HSE06 hybrid DFT predicts that interstitial H in amorphous Sn-Zn oxide (Sn:Zn = 1:2) (mean over 3 sites with 2 Sn + 1 Zn around the hydroxyl's O) (remark: a learned potential made the glass; not checked against measurements) has a lowest single-hop barrier (charge +1, the proton moves to another O) of 0.61 eV.
r2SCAN meta-GGA predicts that an interstitial N₂ molecule in 2:1:2 amorphous In-Ga-Zn oxide (ratio In:Ga:Zn) (averaged over void-adjacent sites) (remark: a learned potential made the glass; not checked against measurements; a lower hop is often missed; one hop doesn't show how mobile it is) has a lowest single-hop barrier (charge 0, N2 moves to another place) of 1.29 eV.
HISS gives F on O's site in amorphous Ga-Zn oxide (Ga:Zn = 5:1) (mean over sites) (remark: a learned potential made the glass; not checked against measurements; a lower hop is often missed; one hop doesn't show how mobile it is) a lowest single-hop barrier (charge +1, F moves to another place) of 1.34 eV.
HSE06 hybrid DFT predicts that an O vacancy holding one H in amorphous In-Si oxide (In:Si = 14:1) (mean over 3 sites with 3 In around the site) (remark: a learned potential made the glass; not checked against measurements; in r2SCAN it would probably ionise first at some sites) has a lowest single-hop barrier (charge +1, from H on metal to a hydroxyl) of 1.02 eV and a lowest single-hop barrier (charge +1, H moves among the metals) of 1.51 eV.